First-principles data

La2Zn5Ga3 [Ibam] was studied in r2SCAN, where its unscreened Drude plasma energy equals 4.35 eV, its minimum Drude plasma frequency over polarization directions equals 4.22 eV, its lowest plasmon excitation energy equals 13.16 eV, its solar absorptance αs (opaque) equals 40 %, its visible light transmittance of a 10 nm film equals 21 % and its hyperbolic window width equals 0.00 eV. Within r2SCAN, Sr3Zn9In2 [Immm] is found to have an unscreened Drude plasma energy of 4.40 eV, a minimum Drude plasma frequency over polarization directions of 4.06 eV, a lowest plasmon excitation energy of 11.27 eV, a Q_LSP (−ε′/ε″) at 633 nm of 0.58, a solar absorptance αs (opaque) of 29 % and a visible light transmittance of a 10 nm film of 20 %.